Calculated properties

CrO (P42/mmc), -0.8% biaxial strain in the (001) plane
functional: SCAN0
computed electronic band gap: 4.4 eV

NdHI2 (R3m)
functional: RS-DDH
remark: not the ground state
computed electronic band gap: 2.6 eV